{"compound": "atomic fluorine adsorbed on rhodium (111) with fluorine preadsorbed at 13.9 atoms/nm²", "system": "1.01 nm² cell", "method": "rev-vdW-DF2", "shortest bond from adsorbate F to surface Rh [Å]": 2.08}